Task: estimate the vdW-DF2 result for trifluoroacetylacetone (enol) adsorbed on bare Rh(111) (adsorbed without dissociation, 1.01/nm²).
Answer: shortest bond from adsorbate C to surface Rh 2.21 Å